1. reaction (Cp)* → cyclo[CCHCHCHCH]* + H* on Si-terminated PtSi(011) (axes b < a < c) precovered with 15.8 Si per nm², in-plane cell area 1.58 nm²: RPBE//rev-vdW-DF2 (remark: not checked against measurements; the surface itself rearranges; the layer rearranges into a higher form than its reference, and a lower one may exist; an adsorbed state may be short-lived; the layer rearranges into a lower form than its reference; the search may have missed a lower arrangement of the layer) reaction energy (each species adsorbed separately) -0.15 eV
2. a-Ga-Zn-O (cation ratio Ga:Zn = 1:5), O atom (neighbours Ga at 1.83 Å (which has 4 O), Zn at 1.93 Å (4 O), Zn at 2.03 Å (4 O), Zn at 2.06 Å (3 O); 2.45 Å from the defect) at an O vacancy holding one H (charge +1; as H on metal; the missing O was bonded to 1 Ga and 2 Zn; nearest metals Zn at 1.7 Å, Zn at 1.9 Å, Ga at 2.4 Å, Zn at 2.8 Å and Zn at 2.8 Å): r2SCAN (remark: such values missed their lab check; a learned potential made the glass) quadrupole coupling C_Q of ¹⁷O -2.93 MHz, field-gradient asymmetry η 0.26
3. (100) surface of Si₀.₅Ge₀.₅, reconstructed p(2×2) with buckled dimers and initially bare, after adsorbing 6.5 Cl per square nanometre, reaction 1/2 Cl2(g) → Cl(surface), surface area of 1.23 nm² per cell: rev-vdW-DF2//r²SCAN+rVV10 (remark: r2SCAN+rVV10 missed its lab check on metals; one random arrangement of the alloy) mean reaction energy (from zero up to this coverage) -2.25 eV, mean reaction energy (from 4.9 per nm² up to this coverage) -2.16 eV
4. gaseous ethane (C2H6), C atom (bonded to 3 H and C; one of 2 alike), isolated-molecule calculation: CCSD(T) with a fixed core hole on r²SCAN+rVV10 geometries core-level C 1s binding-energy shift (relative to C bonded to 4 H in gaseous CH4) -0.14 eV